Calculated properties

Formula; Symmetry; Case; Theory; Result
CdIn₄As₄Se; R3m; interstitial Mg; the study of a defect (r²SCAN+rVV10, against HSE06's band edges); "ΔH_f of the defect at E_F = E_VBM + E_g/2 in its most favorable growth limit 0.70 eV; interstitial E_f at E_F = E_g/2 (elemental chemical potential) -0.79 eV"
cubic perovskite SrSiO₃; -; Sc-for-Si substitution; the study of a defect (r²SCAN, against HSE06's band edges); ΔH_f of the defect at E_F = E_VBM + E_g/2 in its most favorable growth limit -1.14 eV
BeZnSi2P4; I-4; interstitial Co; the study of a defect (r²SCAN, against HSE06's band edges); "ΔH_f of the defect at E_F = E_VBM + E_g/2 in its most favorable growth limit 2.40 eV; interstitial E_f at E_F = E_g/2 (elemental chemical potential) 1.82 eV"
ordered Cd₀.₂Zn₀.₈Se₀.₈S₀.₂; Imm2; Bi-for-Se substitution; the study of a defect (r²SCAN, against HSE06's band edges); ΔH_f of the defect at E_F = E_VBM + E_g/2 in its most favorable growth limit 1.80 eV
BeGeSb₂; I4̄2d; interstitial Li; the study of a defect (r²SCAN+rVV10, against HSE06's band edges); "ΔH_f of the defect at E_F = E_VBM + E_g/2 in its most favorable growth limit 0.64 eV; interstitial E_f at E_F = E_g/2 (elemental chemical potential) -0.38 eV"
ordered In₀.₅Al₀.₅P; P4̄m2; interstitial Ar; the study of a defect (r²SCAN, against HSE06's band edges); "ΔH_f of the defect at E_F = E_VBM + E_g/2 in its most favorable growth limit 4.74 eV; interstitial E_f at E_F = E_g/2 (elemental chemical potential) 4.74 eV"
ordered Mg₀.₅Cd₀.₅S; P4̄m2; Li-for-Mg substitution; the study of a defect (r²SCAN, against HSE06's band edges, with one trapped carrier's self-interaction removed); ΔH_f of the defect at E_F = E_VBM + E_g/2 in its most favorable growth limit 0.37 eV
Cd5TeSe4; P3m1; interstitial C; the study of a defect (r²SCAN+rVV10, against HSE06's band edges); "ΔH_f of the defect at E_F = E_VBM + E_g/2 in its most favorable growth limit 5.34 eV; interstitial E_f at E_F = E_g/2 (elemental chemical potential) 5.34 eV"